Computed values

Crystal & Space group & System & Method & Remark & Result \\
\hline
monoclinic ZrO$_{2}$ & P2$_{1}$/c & C-Si pair (C$_{O}$–Si$_{Zr}$), charge +1, spin 1/2, on the O site with 4 Zr at a mean 2.21 Å, about C1 symmetry, nucleus: Zr with 7 O at 2.02 to 2.31 Å, 3.21 Å from the atom with the most spin & r²SCAN on HSE06 geometries & this charge is never the stable one; the isotropic part is numerically unsure by about 3 MHz; the isotropic part lacks core polarization; in a test radical the isotropic part was over 25% off the all-electron value & ⁹¹Zr Fermi contact term A$_{iso}$ -8.94 MHz \\
ZrSiO$_{4}$ & I4$_{1}$/amd & Ru substituting for Si (Ru$_{Si}$) & r²SCAN & this charge state isn't settled & shortest Ru–O bond length, q = +1 1.78 Å; off-center displacement of Ru (charge state +1) 0.04 Å; shortest Ru–O bond length, q = 0 1.83 Å; off-center displacement of Ru (charge state 0) 0.00 Å; shortest Ru–O bond length, q = -1 1.89 Å; off-center displacement of Ru (charge state -1) 0.00 Å \\
the product complex of the gas-phase protolysis WH2Cp2 + HBr → WH2CpBr + CpH & - & singlet & PW6B95-D3(BJ)//ωB97X-D3(BJ) & not checked against measurements & enthalpy at 298 K with respect to the infinitely separated reactants -17.2 kJ/mol \\
WSi$_{2}$ & I4/mmm & complex of one Si atom on an W site and one W vacancy & RPBE + transition-state theory with r²SCAN vibrations & the same calculation in r2SCAN missed its lab check on diffusion in compounds; a lower path may exist & log10 of the defect diffusion coefficient along the c axis in cm²/s at 300 °C -55.0 \\
SiO2 on the polar faces of Al0.25Ga0.75N & - & N atom (bonded to 1 Al at 1.81 Å and 3 Ga at 1.92 to 2.02 Å; 2.0 Å from the defect's centre; 1.5 Å into the Al0.25Ga0.75N from the interface at the metal face (0001) of Al0.25Ga0.75N) at a Ga dangling bond (backed by three N) (charge 0; spin moment 1 μB; 0.5 Å into the Al0.25Ga0.75N from the interface at the metal face (0001) of Al0.25Ga0.75N) in a stack & r²SCAN ΔSCF on HSE06 geometries & atoms' shifts narrowly missed their lab check; one small model of the interface; the mean of any spin-split line & N 1s binding energy minus its average over interior sites of the Al$_{0.25}$Ga$_{0.75}$N without the defect -0.33 eV \\
Si0.5Ge0.5(100)-(2×1), with one Cl on each dimer atom & - & surface Ge atom (bonded to 2 Si and Ge, and to I of the adsorbate; 2.1 Å below the adsorbate-free surface's top heavy atom) beside reacted SiH2I2 (split into ClH2ISi (with Cl from the slab, with no bond to the surface) and I (on Ge)), coverage 0.82 per nm² & HSE06 ΔSCF on r²SCAN+rVV10 geometries & its lab check passed, but had no case like this; one random arrangement of the alloy; a 3p hole stands in for the 3d one; other products may be lower & binding energy E$_{b}$ of the germanium 3d5/2 level with respect to the vacuum level of the surface without adsorbates (calibrated to one measured line) 35.50 eV; Ge 3d5/2 chemical shift referenced to the substrate's own Ge 3d5/2 line 0.39 eV \\
amorphous In-Ga-Zn oxide (In:Ga:Zn = 2:3:1) & - & O atom (neighbours Ga at 1.83 Å (which has 4 O), Ga at 1.91 Å (5 O), Zn at 1.91 Å (4 O); 1.79 Å from the defect) at an O vacancy (charge +2; the missing O was bonded to 1 In, 1 Ga and 1 Zn; nearest metals Zn at 1.7 Å, Ga at 1.9 Å, In at 2.3 Å, Ga at 3.5 Å and Ga at 3.8 Å) & LAK ΔSCF on r²SCAN geometries & not checked against measurements; a learned potential made the glass; without the cell's charged background, about 0.2 eV higher per unit of positive charge & O 1s chemical shift in binding energy, referenced to the average of all O sites in the defect-free film 0.52 eV \\
cubic Sc$_{2}$O$_{3}$ & - & F-Mg pair (F$_{O}$–Mg$_{Sc}$), charge-state-specific ground-state geometry & DD-r²SCAN & not checked against measurements & Ω$_{rel}$ at q = 0 -1.3 Å³; minimum dE_f/dε over defect orientations for biaxial tensile strain in the (001) plane, charge state 0 12 meV/%; largest (most positive or least negative) strain derivative of the formation energy among defect orientations, (001) biaxial tension, q = 0 24 meV/%; strain derivative of the defect formation energy for uniaxial stress along [110] (tensile strain positive), charge state 0, minimum over defect orientations -1 meV/%; dE_f/dε for uniaxial stress ∥ [110] (ε > 0 in tension, q = 0, max. over orientations) 13 meV/% \\
a-InGaZnO (In:Ga:Zn = 1:3:2) & - & Ga atom (bonded to 4 O; 3.52 Å from the defect) at an O vacancy with one H 3.6 Å away (charge -1; as H on metal; the missing O was bonded to 1 Ga and 3 Zn; the metals nearest to the vacant site are Zn at 1.2 Å, Ga at 1.6 Å, Zn at 2.4 Å, Ga at 3.0 Å and Ga at 3.5 Å) & LAK on r²SCAN geometries & such values missed their lab check; a learned potential made the glass; metals trap two of the electrons, and in HSE06 such forms are almost never as stable as charge +1 & ⁷¹Ga C_Q 20.6 MHz \\
thermal ALD of Ir on Ir(100) from Ir(C2H4)2Cp, then H2 & - & doses: 10 Pa for 2 s then 100 Pa for 10 s, with 5 s purges & a mean-field microkinetic model on RPBE//rev-vdW-DF2 (worse than guessing on published processes) & this model missed its lab check; the model has no sink for the precursor's carbon, so any that stays limits growth; no growth of Ir; that may be false, as this functional puts deposition too far uphill & net Ir growth per cycle at 100 °C 0.00 atoms/nm²; net Ir growth per cycle at 200 °C 0.00 atoms/nm²; net Ir growth per cycle at 300 °C 0.00 atoms/nm²; net Ir growth per cycle at 400 °C 0.00 atoms/nm² \\
ZrN & Fm$\bar{3}$m & Cd solute, element-rich limits at μ$_{i}$ = μ$_{i}$(pure element) or where a vacancy formation energy reaches zero, other compounds neglected & RPBE on r²SCAN geometries & not checked against measurements & activation energy for interstitial diffusion at equilibrium under Zr-rich conditions, referenced to the most stable site 9.10 eV; activation energy for interstitial diffusion at equilibrium under N-rich conditions, referenced to the most stable site 11.07 eV \\
initially bare Si(100), with buckled dimers (p(2×2)), then modified (added HCl: 6.8 per nm²) & - & recoil ejection of H from the surface, kick along the outward normal to the H atom, which has 1 H-Si bond to the surface and lies 1.87 Å below the highest atom, 1.18 nm² cell at 0 K & PBEsol on r²SCAN geometries & the same calculation in r2SCAN missed its lab check on differences between elements' cohesive energies & neutral H removal energy at frozen geometry 3.46 eV \\
β-PbF$_{2}$(111) surface & - & ligand transfer F* + SiCl2(CH3)2 → Cl* + SiFCl(CH3)2, which hands Cl to a top Pb atom (originally bonded to 7 F), cell area 1.35 nm² & ωB97M-V//r²SCAN+rVV10 & not checked against measurements & E$_{ads}$ of the reactant prior to reaction (more negative = stronger binding) -0.69 eV \\
amorphous InGaZnO$_{4}$ slab bearing 6.9 OH per square nanometer of surface & - & band of the symmetric Si-Cl stretch of Cl bonded to Si (mixed with the skeletal bend at Si bonded to two Cl, O and Si; the 3rd highest in wavenumber of 3 such; one mode per cell) at the reacting site before the step O-Si(SiCl3)Cl2* + H2O → O-Si(SiCl3)Cl(OH)* + HCl (earlier: Si2Cl6 binds at O-H and loses Cl as HCl; SiCl3 = trichlorosilyl), simulation cell of 1.2 nm² & GGA-PBEsol & such values missed their lab check in r2SCAN+rVV10; one small patch, and a learned potential made the glass & harm. freq. 343 cm⁻¹ \\
gas-phase dissociation MoCl4(thf)2 → MoCl4(thf) + THF & - & thf: tetrahydrofuran & PBE0-D3(BJ)//ωB97X-D3(BJ) & not checked against measurements & dissociation energy at 0 K 0.71 eV \\
the reaction Ni(tmeda)Cl* → Ni(tmeda)* + Cl* on Si-terminated NiSi2(111) & - & tmeda: tetramethylethylenediamine & harmonic transition-state theory on RPBE//rev-vdW-DF2 & - & log10 of the forward rate coefficient in s⁻¹ at 200 °C 11.2; log10 of the forward rate coefficient in s⁻¹ at 300 °C 11.5; log10 of the forward rate coefficient in s⁻¹ at 400 °C 11.7; common logarithm of the rate constant of the back reaction in s⁻¹ per site, at 300 °C and unit coverages 6.5 \\
the aqueous oxidation of the Ge-Sn bond of GeF3-SnH3 (a cluster model of GeSn) by HO2⁻ & - & 3 further explicit waters, etchant at 1 mol/L, multistep oxidation & ωB97M-V/SMD//B3LYP-D4 & this method missed its lab check; probably too high, as this functional overestimates saddles with a long O-O bond & Gibbs energy of the fifth transition state relative to the separated reactants (Ge-O forms, O-O breaks and H transfer, 25 °C) 31.6 kJ/mol \\
In-Ga-O in the amorphous phase (In:Ga at. ratio 1:1) & - & O atom (bonded to 3 In and 1 Ga; 3.44 Å from the defect) at interstitial H (charge +1; as a hydroxyl; nearest metals Ga at 2.4 Å, Ga at 2.5 Å, In at 2.6 Å, In at 2.6 Å and In at 2.7 Å) & r²SCAN & such values missed their lab check; a learned potential made the glass & ¹⁷O NMR quadrupolar coupling parameter C_Q 1.91 MHz; electric-field-gradient (EFG) asymmetry η 0.46 \\
In-Zn-O in the amorphous phase (In:Zn at. ratio 1:3) & - & In atom (bonded to 5 O; to 6 O without the defect; 2.36 Å from the defect) at an O vacancy (charge +2; the missing O was bonded to 2 In and 2 Zn; nearest metals In at 2.4 Å, In at 2.5 Å, Zn at 2.5 Å, Zn at 2.9 Å and Zn at 2.9 Å) & r²SCAN & such values missed their lab check, which had only other elements; a learned potential made the glass & ¹¹⁵In quadrupole coupling C_Q (eQV_zz/h) 149 MHz; electric-field-gradient (EFG) asymmetry η 0.80 \\
Ga-Zn-O in the amorphous phase (Ga:Zn at. ratio 5:1) & - & O atom (bonded to 3 Ga; to 2 Ga without the defect; 3.70 Å from the defect) at interstitial H (charge -1; as H on metal; nearest metals Ga at 1.7 Å, Ga at 1.9 Å, Ga at 2.7 Å, Ga at 3.3 Å and Ga at 3.4 Å) & r²SCAN & such values missed their lab check; a learned potential made the glass; usually not the lowest form at this charge & ¹⁷O NMR quadrupolar coupling parameter C_Q 6.38 MHz; electric-field-gradient (EFG) asymmetry η 0.27 \\
interstitial H near the interface of HfO2 on Si(001) & - & 0.1 Å into the amorphous HfO2 from interface 2, the lower (001) face of Si against HfO2, bonded to 2 Si at charge +1, bonded to 1 Si at charge -1, Fermi level at the VBM of Si, against H2 molecules & HSE & one site in one model; not checked against measurements & defect formation energy E$_{f}$ for q = +1 0.25 eV; defect formation energy E$_{f}$ for q = -1 1.11 eV \\
HfF$_{4}$($\bar{1}$11) & - & reaction Hf* + 4 F* + 4 Si(CH3)3(OCH3)(g) → Hf vacancy + Hf(OCH3)4(g) + 4 SiF(CH3)3(g) at a top Hf atom (originally bonded to 6 F), cell area 1.78 nm² & RPBE//r²SCAN+rVV10 & r2SCAN+rVV10 missed its lab check on which materials etch & ΔE$_{overall}$ per atom removed 0.80 eV \\
single Co adatom at a triangular-microfacet step edge (B step) on the (0001) face of Ti & - & - & RPBE & - & energy change for attachment to the step from the lower terrace, relative to the terrace site -0.447 eV \\
Ni$_{2}$Si & Pnma & vacancy-mediated migration of In, substitutional on the Ni site, paired with a Ni vacancy, b < a < c setting, chemical potentials limited by the elemental phases or spontaneous vacancy formation, competing compounds neglected & optB86b-vdW on r²SCAN geometries & the same calculation in r2SCAN missed its lab check; diffusion in real samples may be far faster & diffusion activation energy at the equilibrium vacancy concentration under Ni-rich conditions 2.14 eV; diffusion activation energy at the equilibrium vacancy concentration under Si-rich conditions 1.33 eV \\